Simulation summary

CaCu2F6 in C2/m | r²SCAN | d_NN(Cu–F) 1.88 angstrom | d_NN(Ca–F) 2.25 angstrom
Ca2Pt2Cd in Immm | r²SCAN | average atomic basin volume of calcium from Bader analysis 13.9 Å^3 | average atomic basin volume of platinum from Bader analysis 30.0 Å^3 | average atomic basin volume of cadmium from Bader analysis 23.4 Å^3
Sr6NiRu2O12 in C2/m | r2SCAN+U | effective electron mass in the b direction 18 mₑ | effective mass of electrons at an angle of 23° to [101] 48 mₑ
Sb2Se in P2/m | r2SCAN+rVV10 | bulk resistivity times mean free path along the axis where the product is largest 15.5 ×10⁻¹⁶ Ω m²